Calculated properties

At the PBE level, rock-salt rubidium fluoride (biaxial ε$_{∥}$ = -1%, (110) plane) shows a softest optical mode frequency at q = 0 (negative if unstable) of 131.8 cm⁻¹.
According to r²SCAN, AlB2-type YB2 (P6/mmm) (+2% biaxial strain in the (0001) plane, other dimensions held) has a mean density of states in a window of roughly ±0.2 eV centred on E$_{F}$ of 0.279 states/eV per atom, a mean Fermi speed of 6.491 10⁵ m/s, an E(ε) − E(0) of 12.18 meV per atom and a direction-averaged in-plane stress σ$_{ip}$ (positive for tension) of 7.875 GPa.